Calculated properties

Q: What does PBE-1/2 give for MgZn2N2 (C2/c)?
A: The energy gap from PBE-based GGA-1/2 is 2.25 eV.